Task: estimate the DFT-r2SCAN result for Y6PbGe3Si4 (P1).
Answer: V/N 22.2 Å³ per atom

Q: What does DFT-r2SCAN give for Cu2Ir (Cmcm)?
A: The DOS within ~0.2 eV of EF is 0.802 states/eV per atom.

Task: estimate the vdW-DF-C09 result for MoCo7 (P-6m2).
Answer: DOS within ~0.2 eV of EF 1.046 states/eV per atom, spin polarisation near the Fermi level -11.35 % and largest atomic spin magnetic moment 1.443 μ_B

Task: estimate the MN15-L result for Ba2Sr2Se3Te (Pmmm) (+2% biaxial strain in the (001) plane).
Answer: theoretical band gap Eg 2.03 eV